{"compound": "thermal ALD recipe for Mo3Si on silicon-terminated Mo3Si(110) with Mo(N(CH3)2)4 dosed before SiH4", "system": "doses: 10 Pa for 2 s then 100 Pa for 10 s, with 5 s purges", "method": "a mean-field microkinetic model on optB88-vdW//rev-vdW-DF2 (worse than guessing on published processes)", "remark": "this model missed its lab check; growth from the precursor alone may be false; the model has no sink for the precursor's carbon, so any that stays limits growth; saturation is unsure, as dense layers rebuild the surface; no growth of Mo3Si, with solid C favoured; that may be false, as this functional puts deposition too far uphill; the precursor alone deposits more if its residues can form a compound; not yet steady", "net areal density of Mo atoms added per cycle at 300 °C [atoms/nm²]": 0.099, "net areal density of Si atoms added per cycle at 300 °C [atoms/nm²]": 0.20, "net areal density of Mo atoms added per cycle at 400 °C [atoms/nm²]": 0.11, "net areal density of Si atoms added per cycle at 400 °C [atoms/nm²]": 0.22}